crystal & system & method & remark & result \\
\hline
H–Si(110) (every top-layer Si singly H-terminated) & reaction Si-H* + HfCp(NMe2)3 → Si-Hf(NMe2)3* + CpH (HfCp(NMe2)3 = (cyclopentadienyl)tris(dimethylamido)hafnium), supercell area of 1.25 nm² & r2SCAN+rVV10 & - & newly formed Hf-Si bond length in the product 2.79 Å \\
clean TiN(100) surface & reaction Mn(EtCp)2 → C14H17Mn* + H* (by C-H scission, on the surface's metal atoms; Mn(EtCp)2 = bis(ethylcyclopentadienyl)manganese), 10 Pa gas pressure, 1.16 nm² cell & transition-state theory on optB88-vdW//r2SCAN+rVV10 & r2SCAN+rVV10 missed its lab check on sticking probabilities; assumes that the H is carried off; crowded by its periodic images; the adsorbed molecule has a nearly broken bond; the gas's spin state is unsure; the product is barely a minimum; with estimated vibrations & base-10 logarithm of the per-site net rate in s⁻¹ at 150 °C, assuming no competing reactions 4.2; base-10 logarithm of the per-site net rate in s⁻¹ at 250 °C, assuming no competing reactions 4.2; base-10 logarithm of the per-site net rate in s⁻¹ at 350 °C, assuming no competing reactions 4.1; base-10 logarithm of the per-site net rate in s⁻¹ at 450 °C, assuming no competing reactions 4.1 \\
pristine Co(0001) & reaction C2H3O2* + H2O → AcOH + OH* at a full inhibitor layer of acetic acid (bound by AcOH → C2H3O2* + ½ H2; 6.8 per nm²), 10 Pa gas pressure, 1.47 nm² cell & transition-state theory on rev-vdW-DF2//r2SCAN+rVV10 & r2SCAN+rVV10 missed its lab check on layers' densities and losses; an upper limit; from a constrained structure, not a true saddle; with estimated vibrations & Arrhenius activation energy of the reaction from the adsorbed state at 250 °C 0.57 eV; log10 of the rate constant from the adsorbed state in s⁻¹ at 250 °C 9.7; log10 of the probability of reaction per gas-surface collision at 250 °C -2.6 \\
W(110) surface covered by half a monolayer of oxygen on triply coordinated sites in a (2×1) pattern & reaction [C6H6N]* + MoO2Cl2 → Cl* + [C6H6N]MoO2Cl at a full inhibitor layer of aniline (bound by aniline → C6H6N* + ½ H2; 3.5 per nm²), 10 Pa gas pressure, 1.70 nm² cell & transition-state theory on optB88-vdW//r2SCAN+rVV10 & not checked against measurements; an unconfirmed saddle; with estimated vibrations & base-10 logarithm of the per-site net rate in s⁻¹ at 250 °C, assuming no competing reactions -13.7; base-10 logarithm of the per-site net rate in s⁻¹ at 400 °C, assuming no competing reactions -10.8; base-10 logarithm of the per-site net rate in s⁻¹ at 550 °C, assuming no competing reactions -9.0 \\
bare Cu(111) & reaction AlEt3 → AlEt2* + Et* (AlEt3 = triethylaluminium) at a full inhibitor layer of butanethiol (bound by BuSH → C4H9S* + ½ H2; 6.1 per nm²), 1.48 nm² cell & r2SCAN+rVV10 & not checked against measurements; a higher saddle may lie on the way; a surface atom is drawn up, over an unknown barrier; an inhibitor lifts off the surface, over an unknown barrier; includes a rearrangement of the surface; the inhibitors move aside, over an unknown barrier; the top may be a constrained point on the way into the layer & saddle-point energy relative to the isolated reactants 2.35 eV; shift of the transition-state energy by the inhibitor, inhibited less uninhibited surface, each at its best site 3.65 eV \\
aminated (001) surface of monoclinic HfO2 with bridging NH2 and OH densities of 3.8 and 3.8 nm⁻², respectively & Mo(CO)6 adsorbed, supercell area of 1.06 nm² & transition-state theory on HSE06-D3(BJ)//r2SCAN+rVV10 & not checked against measurements; the slab has a lower form & k_B T² d ln k_des/dT for molecular desorption at 250 °C 0.65 eV; log10 k_des (k_des in s⁻¹) for desorption of the intact molecule at 150 °C 9.2; log10 k_des (k_des in s⁻¹) for desorption of the intact molecule at 250 °C 10.7; log10 k_des (k_des in s⁻¹) for desorption of the intact molecule at 350 °C 11.7; log10 k_des (k_des in s⁻¹) for desorption of the intact molecule at 450 °C 12.4 \\
bare CoSi2(111), ending in a Si-Co-Si trilayer & HfCl4 adsorbed on a full inhibitor layer of aniline (bound by aniline → C6H6N* + H*; 3.6 per nm²), less one molecule per cell,, 1.10 nm² cell & r2SCAN+rVV10 & - & closest Hf···Si contact, Hf of the molecule to Si of the surface 3.22 Å; closest Cl···Si contact, Cl of the molecule to Si of the surface 2.30 Å; closest Hf···N contact, Hf of the molecule to N of an inhibitor 2.34 Å; precursor Hf height above the top non-hydrogen atom of the undisturbed layer -2.3 Å; Bader charge of the adsorbate -0.32 e \\
clean NiAl(110) surface & reaction Ru(dmbd)(CO)3 → C9H9O3Ru* + H* (by C-H scission; Ru(dmbd)(CO)3 = tricarbonyl(2,3-dimethylbutadiene)ruthenium), supercell area of 0.92 nm² & optB88-vdW//r2SCAN+rVV10 & not checked against measurements; other bonds change too & reaction energy from the separated reactants to the adsorbed products -0.78 eV \\
β-Si3N4(0001) with 6.0 OH and 6.0 NH per nm², carrying the product of O-H* + Ru(PhEt)(Et-chd) → O-Ru(PhEt)(Et-chd·H)* & reaction Ru(PhEt)(Et-chd·H)* + H2 → RuH(PhEt)(Et-chd·H)* + H* (with that H on an atom that held the fragment), supercell area of 1.50 nm² & HSE06-D3(BJ)//r2SCAN+rVV10 & not checked against measurements; a product has no bond to the surface, and might desorb; other bonds change too; the slab has a lower form & reaction energy from the separated reactants to the adsorbed products -0.94 eV \\
methylated amorphous SiO2 with 2.8 Si-CH3/nm² and 1.4 OH/nm² (model of SiOCH) & (1,3-cyclohexadiene)(methylcyclopentadienyl)iridium adsorbed on a full inhibitor layer of (dimethylamino)trimethylsilane (bound by SiMe3(NMe2) + H* → SiC3H9* + C2H7N; 0.7 per nm²), 10 Pa gas pressure, 1.45 nm² cell & transition-state theory on r2SCAN+rVV10 & not checked against measurements; one patch of a glass that a learned potential made; the slab may have a lower form; with estimated vibrations & log10 of the equilibrium fractional coverage by the intact molecule at 250 °C, ignoring reactions -8.9 \\
pristine Mo(110) & MoO2Cl2 adsorbed on a full inhibitor layer of iodoethane (bound by EtI → C2H5* + I*; 2.6 per nm²), less one molecule per cell,, 10 Pa gas pressure, 1.54 nm² cell & transition-state theory on rev-vdW-DF2//r2SCAN+rVV10 & not checked against measurements; its electronic state is in doubt; with estimated vibrations & log10 of the equilibrium fractional coverage by the intact molecule at 400 °C, ignoring reactions 0.0 \\
amorphous MoO3 with 4.1 × 10¹⁴ OH/cm² (model of Mo native oxide) & reaction [C4H9O3P]H* + Ru(EtCp)2 → [C4H9O3P]Ru(EtCp)* + EtCpH (Ru(EtCp)2 = bis(ethylcyclopentadienyl)ruthenium) at a full inhibitor layer of butylphosphonic acid (bound by BuPO3H2 + OH* → PC4H10O3* + H2O; 3.4 per nm²), 10 Pa gas pressure, 1.46 nm² cell & transition-state theory on rev-vdW-DF2//r2SCAN+rVV10 & not checked against measurements; a structure isn't fully relaxed; its electronic state is in doubt; may be too low, as electrons probably enter the slab's coarsely sampled conduction band; one patch of a glass that a learned potential made; the product can fall back, so it assumes a further step that takes 1 s; with estimated vibrations & base-10 logarithm of the per-site net rate in s⁻¹ at 150 °C, assuming no competing reactions -21.7; base-10 logarithm of the per-site net rate in s⁻¹ at 250 °C, assuming no competing reactions -17.4; base-10 logarithm of the per-site net rate in s⁻¹ at 350 °C, assuming no competing reactions -14.6 \\
pristine Ru(0001) & tris(dimethylamino)silane adsorbed on a full inhibitor layer of butanethiol (bound by BuSH → C4H9S* + ½ H2; 5.7 per nm²), 10 Pa gas pressure, 1.57 nm² cell & transition-state theory on optB88-vdW//r2SCAN+rVV10 & not checked against measurements; with estimated vibrations & log10 of the equilibrium fractional coverage by the intact molecule at 250 °C, ignoring reactions -8.2 \\
pristine Ta(110) & reaction SiMe3(NMe2) → SiMe3* + NMe2* (SiMe3(NMe2) = (dimethylamino)trimethylsilane), 10 Pa gas pressure, 1.23 nm² cell & transition-state theory on rev-vdW-DF2//r2SCAN+rVV10 & this method missed its lab check on sticking probabilities; a higher saddle may lie on the way; an unconfirmed saddle; crowded by its periodic images; the product can fall back, so it assumes a further step that takes 1 s; with estimated vibrations & base-10 logarithm of the per-site net rate in s⁻¹ at 150 °C, assuming no competing reactions 1.3; base-10 logarithm of the per-site net rate in s⁻¹ at 250 °C, assuming no competing reactions 0.4; base-10 logarithm of the per-site net rate in s⁻¹ at 350 °C, assuming no competing reactions -0.4; base-10 logarithm of the per-site net rate in s⁻¹ at 450 °C, assuming no competing reactions -2.3 \\
Cu2O(100), 5.6 bridging OH per nm², as native-oxide model for Cu, with O-MoOCl3* from MoOCl4 + O-H* → O-MoOCl3* + HCl & H2 adsorbed, supercell area of 1.43 nm² & HSE06-D3(BJ)//r2SCAN+rVV10 & not checked against measurements; its electronic state is in doubt; the precursor's own reaction is doubtful & molecular ΔE_ads (negative for binding) -0.12 eV \\
disordered RuO2 layer on Ru(0001), with 3.8 OH per nm² (a model of ruthenium's native oxide) & reaction RuCp2 → Ru(C5H5)* + C5H5* (RuCp2 = bis(cyclopentadienyl)ruthenium), 1.57 nm² cell, gas at 10 Pa & transition-state theory on optB88-vdW//r2SCAN+rVV10 & r2SCAN+rVV10 missed its lab check on sticking probabilities; a lower path may exist; a structure isn't fully relaxed; its electronic state is in doubt; one patch of a glass that a learned potential made; the saddle may be that of another motion & Arrhenius activation energy of the reaction from the adsorbed state at 250 °C 1.41 eV; log10 of the rate constant from the adsorbed state in s⁻¹ at 250 °C 0.1; log10(k_rev/s⁻¹) at 250 °C 5.4; log10 of the one-way (forward) rate per site in s⁻¹ at 250 °C, with no reverse reaction -2.7 \\
wurtzite CoO(0001) with 5.7 bridging OH per nm² (a model of cobalt's native oxide) & reaction C4H9S* + H2 → BuSH + H* at a full inhibitor layer of butanethiol (bound by BuSH + OH* → C4H9S* + H2O; 5.7 per nm²), 1.40 nm² cell, gas at 10 Pa & transition-state theory on optB88-vdW//r2SCAN+rVV10 & r2SCAN+rVV10 missed its lab check on layers' densities and losses; a higher saddle may lie on the way; an unconfirmed saddle; the reference surface relaxed to a lower form; the surface rearranged as it relaxed; this method nearly closes the oxide's gap & log10 of the probability of reaction per gas-surface collision at 250 °C -14.1 \\
amorphous Al2O3 with 7.2 OH per nm² & GaCl3 adsorbed on a full inhibitor layer of aniline (bound by aniline + OH* → C6H6N* + H2O; 4.5 per nm²), 1.11 nm² cell & r2SCAN+rVV10 & not checked against measurements; one patch of a glass that a learned potential made; the slab has a lower form & molecular ΔE_ads (negative for binding) -0.65 eV \\
amorphous Ta2O5 at a coverage of 4.7 OH/nm² after conversion of one O-H* site to O-Mo(NᵗBu)₂(NMe₂)* by Mo(NᵗBu)₂(NMe₂)₂ with release of HNMe₂ & H2 adsorbed, supercell area of 1.27 nm² & r2SCAN+rVV10 & not checked against measurements; one patch of a glass that a learned potential made; the reference surface relaxed to a lower form; the slab has a lower form & molecular ΔE_ads (negative for binding) -0.06 eV \\